DFT results

Calculations on amorphous Ge20Sb20S50Se10 with r2SCAN with HSE06's shift (remark: a learned potential made the glass) yield a n (λ = 1550 nm) of 2.596. With r2SCAN with HSE06's shift, we obtain for glassy Se-Sb-Si (11 at.% Sb and 5 at.% Si, balance Se) (remark: a learned potential made the glass) a n (λ = 1550 nm) of 2.706.